First-principles data

Within PET-MAD-S 1.6 (machine-learned potential), D019 Al$_3$Y is found to have a cell volume per atom of 19.6 A^3/atom.

Within r2SCAN-L, W$_3$Ti (Fm-3m) is found to have a cell volume per atom of 16.0 A^3/atom.

Si$_2$SeS$_2$ (Cc) was studied in GGA-PBEsol (remark: doubtful), where its cell volume per atom equals 27.6 A^3/atom.

Within GGA-PBEsol, Sr$_2$OS (R-3m) is found to have a cell volume per atom of 21.3 A^3/atom.